1. α-cristobalite SiO$_{2}$(101) with a single-silanol density of 4.9 nm⁻², band of the Si-O stretch of OH bonded to Mo and Si (one mode per cell) at the reacting site after the step O-MoOCl3* + H → O-MoOCl2* + HCl (earlier: MoOCl4 binds at O-H and loses Cl as HCl), 1.6 nm² cell: r2SCAN+rVV10 (remark: such values missed their lab check in r2SCAN+rVV10; the product may have lower forms; less sure, as it couples to atoms that were held) harmonic vibrational frequency 830 cm-1